First-principles data

When CoPdB in Fmmm is calculated with PBEsol, the formation enthalpy is -0.05 eV per atom.